{"compound": "zircon (ZrSiO4)", "system": "Gd_Si center", "method": "HSE06", "remark": "a charge may not be stable; not checked against measurements", "zero-phonon line energy E_ZPL for capture of an electron by the defect with charge 0 [eV]": 4.66, "lattice reorganization energy λ (e⁻ capture, initial q = 0) [eV]": 1.64, "average phonon energy ⟨ħω⟩ for electron trapping at a defect of charge 0 [meV]": 87, "classical energy barrier to non-radiative electron capture by the defect in charge state 0 [eV]": 1.39, "emission peak energy for radiative electron capture in charge state 0 [eV]": 3.02, "300 K emission peak width (FWHM) for capture of a CBM electron by the 0 charge state [eV]": 0.92}